DFT results

| Compound | System | Method | Remark | Log10 of the uptake rate on W(110) over that on Si3N4 (150 °C) | Log10 of the uptake rate on W(110) over that on Si3N4 (250 °C) | Log10 of the uptake rate on W(110) over that on Si3N4 (350 °C) |
|---|---|---|---|---|---|---|
| bare W(110) against amorphous Si3N4 having 4.3 NH2 and 4.3 NH sites per nm² | initial uptake of Mo(CO)6 after the inhibitor benzenethiol (100 Pa; a full layer wherever it stays), precursor at 10 Pa | transition-state theory on r2SCAN+rVV10 (no better than guessing on published processes) | this method missed its lab check on sticking probabilities; first steps on ideal surfaces, not a film's selectivity; one patch of a glass that a learned potential made; the slab has a lower form; this approach missed its lab check on selectivity; uptake on W(110) is rough | 9.3 | 5.8 | 5.0 |